GGA-PBEsol gives tetragonal HfBaN$_{2}$ [P4/nmm] a volume per atom of 17.5 A^3/atom.